When monoclinic (P21/c) HfO2 with Be on 3.12% of the cation sites and compensating vacancies on 1.56% of the O sites (clamped to the polar phase's (001) plane at +2% biaxial strain, in its own lowest orientation, one quasi-random Hf31BeO63 cell) is calculated with r2SCAN+rVV10, the mean Bader charge on Be atoms is 1.76 e, the mean Bader charge on Hf atoms is 2.72 e and the mean Bader charge on O atoms is -1.37 e.
When non-polar orthorhombic (Pbcn) HfO2 with Be on 3.12% of the cation sites and compensating vacancies on 1.56% of the O sites (stress-free, one quasi-random Hf31BeO63 cell) is calculated with r2SCAN+rVV10, the mean Bader charge on Be atoms is 1.76 e, the mean Bader charge on Hf atoms is 2.73 e and the mean Bader charge on O atoms is -1.37 e.